With PET-OMat-S (machine-learned potential), we obtain for Si₅C₃ (P4̄3m) a ΔH_mix from the Fd3̄m end members C and Si of 136.0 meV per atom. Calculations on Si₇C (P4̄3m) with MEAM (force field) yield a ΔH_mix from the Fd3̄m end members C and Si of 136.7 meV per atom. Calculations on SiC₃ (P4̄m2) with PET-OMat-S (machine-learned potential) (remark: doubtful: the cell and its end members may not have kept one structure) yield a ΔH_mix from the Fd3̄m end members C and Si of 417.9 meV per atom.